First-principles data

## uncovered Al(111) substrate, recoil ejection of Al from the surface, kick 25° from the outward normal at a random open azimuth to the Al atom, which has 9 Al-Al bonds to the surface and is outermost, 0.83 nm² cell at 0 K, one trajectory after a recoil of 5.38 eV
r2SCAN molecular dynamics results
atomic-sphere magnetic moment of the Al at t = 75.45 fs: 0.00 μ_B
atomic-sphere magnetic moment of the Al at t = 92.78 fs: 0.00 μ_B
atomic-sphere magnetic moment of the Al at t = 115.39 fs: 0.09 μ_B
atomic-sphere magnetic moment of the Al at t = 140.2 fs: 0.12 μ_B